Computed values

formula  symmetry  method  result  expt.
Sr₅As₃H  P6₃/mcm  r2SCAN+rVV10  computed least direct gap 1.09 eV  -
Al₄RaS₇  Pmn2₁  r²SCAN  computed least direct gap 3.91 eV; computed band gap with spin-orbit coupling 3.72 eV  -
GdOCl  P4/nmm  r²SCAN  computed least direct gap 4.44 eV  -
GaAgSe₂  P-4m2  r2SCAN+rVV10  computed least direct gap 0.36 eV  GaAgSe2 (I-42d): band gap = 1.81 eV (298 K, direct)